Formula & Space group & Case & Method & Result \\
\hline
GaAlSe3 & Cmc21 & atomically thin sheet, 2-layer slab & HISS+SOC & E_vac − E_VBM 6.91 eV \\
ordered Cd0.8Zn0.2S & I-4 & Br(S) (next to 4 Cd), 1/15 substitution & HSE06 & calculated largest energy gap near the Fermi level 2.112 eV; calculated HOMO-LUMO energy gap ΔEHL 0.000 eV \\